Computed values

## Ba3Pd7In2 (C2/m), (100) surface, 9.4 Å film
AM05 results
electronic DOS in a window of about ±0.2 eV centered on the Fermi energy: 0.465 states/eV per atom

## AgBi₂S₃F (0 1 0) (No. 11), slab thickness = 9.8 Å
GAM results
electron affinity χ: 3.53 eV

## In5PAs4 (Imm2)
r2SCAN meta-GGA results
remark: doubtful: the gap is so narrow that the bands may be inverted
conduction-band effective mass: 0.02 m_0

## Ti₂NbCN₂ (1 1 0) (No. 107), slab thickness = 8.6 Å
DFT (PBEsol) results
surface energy: 1.63 J/m2